DFT results

Crystal; Symmetry; Case; Theory; Remark; Result
C2IKN2; C2/m, monoclinic; -; DFT (PBEsol); -; volume per atom 25 Å3/atom
Nb2VMo; P4/mmm; -; DFT (PBEsol); -; compression modulus 207 GPa
ordered Sc0.6In0.2Ga0.2N; Imm2, orthorhombic; -; mBJ; -; reciprocal of the direction-averaged inverse hole effective mass 0.531 m₀
Cl5Cs2In; P4/mmm, tetragonal; -; vdW-DF2; -; wavenumber of the lowest-lying optical phonon at the Brillouin zone centre (negative if imaginary) 39.28 cm⁻¹
NbPt6Sn; P4/mmm, tetragonal; -; PET-OMat-S (machine-learned potential); -; "elastic tensor component C44 54.04 GPa; isotropic Poisson ratio (VRH) 0.363; longitudinal sound speed in the polycrystalline material 4.064 km s⁻¹; transverse acoustic velocity vT in polycrystalline form 1.887 km s⁻¹; Debye temperature derived from elastic moduli 248.9 K"
ordered Sc4.5In1.5N; P-3m1, trigonal; -; PET-MAD-S 1.6 (machine-learned potential); without LO-TO splitting; highest Γ-point phonon frequency 458 cm⁻¹
Se4W3; R-3, rhombohedral; -; DFT (PBEsol); -; volume per atom 21 Å3/atom
Ba2MnO6Te; P4/mmm, tetragonal; P4/mmm ordered phase, 67% dissimilar pairs; PBEsol+DMFT; -; "maximum PM-phase persistent d-shell moment 4.669 μB; largest instantaneous d-electron local moment 4.707 μB"
IrMo2NiSi2; F-43m, cubic; at 8 GPa; DFT (PBEsol); -; density of electronic states g(E) within roughly 0.4 eV on either side of the Fermi level 0.908 states/eV per atom
SnPtNi6; P4/mmm; -; MACE-MPA-0 (machine-learned potential); -; "Hill shear modulus 83.61 GPa; Hill Young's modulus EH 218.4 GPa; elastic tensor component C11 266.2 GPa; elastic tensor component C12 146.8 GPa; elastic tensor component C13 152.0 GPa; elastic tensor component C33 256.3 GPa"
PdCu6Ge; P-6m2; -; SevenNet-l3i5 (machine-learned potential); -; "elastic tensor component C44 32.80 GPa; isotropic Poisson ratio (VRH) 0.391; longitudinal sound speed in the polycrystalline material 4.581 km s⁻¹; transverse acoustic velocity vT in polycrystalline form 1.942 km s⁻¹; Debye temperature derived from elastic moduli 279.1 K"
BeCu2GeSe4; Ama2, orthorhombic; -; MACE-MPA-0 (machine-learned potential); -; wavenumber of the lowest-lying optical phonon at the Brillouin zone centre (negative if imaginary) 47.00 cm⁻¹